Within LDA, a neutral Cu interstitial defect in ordered Sn₀.₂₅Ge₀.₁₂₅Si₀.₆₂₅ [Pm] (32-atom host supercell, chemical potentials taken from the elemental phases) is found to have a defect formation enthalpy ΔHf of 1.18 eV.
Within MACE-MPA-0 (machine-learned potential), neutral Al on the P site in AlPO₄ [I-4] (-1.5% biaxial (001) strain, 48-atom supercell, elemental reference states) is found to have a defect formation enthalpy ΔHf of 4.20 eV.
A neutral H interstitial defect in Si₆GeC₅ [P31m] (36-atom host supercell, chemical potentials taken from the elemental phases) was studied in LDA (remark: doubtful: it includes the strain energy of another functional's geometry), where its defect formation enthalpy ΔHf equals 1.85 eV.
Neutral Se on the Te site in ordered PdTe₀.₅Se₁.₅ [Pc] (24-atom host supercell, chemical potentials taken from the elemental phases) was studied in PBE (remark: doubtful: it includes the strain energy of another functional's geometry), where its defect formation enthalpy ΔHf equals -0.15 eV.